Computed values

Calculations on gaseous TaCl(CO)4 with ωB97X-D3(BJ) yield a molecular dipole moment of 0.21 D.
With ωB97X-D3(BJ), we obtain for gaseous Ru(CH3CH(CH3)O)F4 a molecular dipole moment of 3.89 D.